According to HSE06, a F–vacancy defect pair (F_C–Va_Si) in 4H-carborundum (4H phase, S = 3/2 center at the Si h site and C k site, net charge +2 e, local symmetry close to Cs) (remark: such values missed their lab check; a state with opposed spins is lower; not HSE06's ground state; not corrected for spin contamination; values under 150 MHz may be the supercell's) has an electron spin dipole-dipole part of the fine-structure parameter D of 1444 MHz and a magnitude of the zero-field splitting parameter E (spin-spin contribution only) of 2 MHz.
At the HSE06 level, a substitutional N impurity at the O site in tetragonal rutile tin(IV) oxide (defect charge +1, total spin 1, approximate point group Cs) (remark: such values missed their lab check; this charge is never the stable one; not corrected for spin contamination) shows an electron spin dipole-dipole part of the fine-structure parameter D of 41801 MHz and a magnitude of the zero-field splitting parameter E (spin-spin contribution only) of 489 MHz.
According to HSE06, a substitutional C impurity at the O site in magnesium monoxide (charge: +1 e, spin state: S = 3/2, approximate point group: m-3m (Oh)) (remark: such values missed their lab check; not corrected for spin contamination; values under 150 MHz may be the supercell's) has an electron spin dipole-dipole part of the fine-structure parameter D of -1 MHz and a magnitude of the zero-field splitting parameter E (spin-spin contribution only) of 0.00 MHz.
According to DD-PBE0 on HSE06 geometries, the O–vacancy pair (O_C–Va_C) in carbon (space group Fd-3m) (defect charge -2, total spin 1, approximate point group Cs) (remark: such values missed their lab check; not corrected for spin contamination) has an electron spin dipole-dipole part of the fine-structure parameter D of 3234 MHz and a magnitude of the zero-field splitting parameter E (spin-spin contribution only) of 188 MHz.
At the DD-PBE0 on HSE06 geometries level, an interstitial N atom in bixbyite diindium trioxide (space group Ia-3) (q = +1, S = 1, approximate C1 symmetry) (remark: such values missed their lab check; not corrected for spin contamination) shows an electron spin dipole-dipole part of the fine-structure parameter D of 33636 MHz and a magnitude of the zero-field splitting parameter E (spin-spin contribution only) of 327 MHz.
At the PBEsol on HSE06 geometries level, a Zr–O defect pair (Zr_Si–O_i) in quartz (silicon(IV) oxide) (space group P3221) (q = +2, S = 1, approximate C1 symmetry) (remark: such values missed their lab check; not corrected for spin contamination) shows an electron spin dipole-dipole part of the fine-structure parameter D of 47484 MHz and a magnitude of the zero-field splitting parameter E (spin-spin contribution only) of 184 MHz.